HSE06 hybrid DFT predicts that Zn5Mg3Se4Te4 [Pm] has a lattice constant a of 10.14 Å, a lattice constant b of 4.265 Å and a lattice constant c of 10.15 Å.
r2SCAN meta-GGA predicts that Al2NP [Cm] has a lattice constant a of 11.43 Å, a lattice constant b of 3.462 Å and a lattice constant c of 6.058 Å.
DFT (PBEsol) predicts that a (100) film of CePd2Si2 (about 8 Å thick) has a lattice constant a of 4.133 Å, a lattice constant b of 9.986 Å, a mean distance to the nearest neighbour of 2.516 Å and a height between the outermost atoms of 6.356 Å.
r2SCAN meta-GGA gives Hf substituting for Ta in ScTaFe4 [F-43m] (1 in 4) a lattice constant a of 6.965 Å, a mean distance from the doped site to its 16 nearest neighbours of 2.935 Å and a change in volume per atom of 1.069 %.